Compound & Case & Functional & Remark & Result \\
\hline
Pd_Ta in a-Ru$_{37}$Ta$_{37}$N$_{26}$ & average over sites & RPBE on r2SCAN geometries & not checked against measurements; a learned potential made the glass; some hops differ from the host atom's; only 1 site gave a value; sites were chosen for an easy hop of the host's atom & solute–vacancy binding energy for an adjacent Ta vacancy (positive = attraction) -0.34 eV; excess activation energy of vacancy-mediated hopping over Ta's own (hop barrier difference less vacancy binding) -0.39 eV \\
Zr_Ta in a-Cu$_{50}$Ta$_{50}$ & average over sites & DFT-r2SCAN & not checked against measurements; a learned potential made the glass; only 1 site gave a value; sites were chosen for an easy hop of the host's atom & solute–vacancy binding energy for an adjacent Ta vacancy (positive = attraction) 0.85 eV \\
Re on Ta's site in amorphous Ta40W35Si25 & mean over sites & PBEsol on r2SCAN geometries & not checked against measurements; a learned potential made the glass; only 2 sites gave a value; sites were chosen for an easy hop of the host's atom & solute–vacancy binding energy for an adjacent Ta vacancy (positive = attraction) -0.22 eV; barrier to jump into a neighbouring Ta vacancy 1.22 eV; excess activation energy of vacancy-mediated hopping over Ta's own (hop barrier difference less vacancy binding) 0.56 eV \\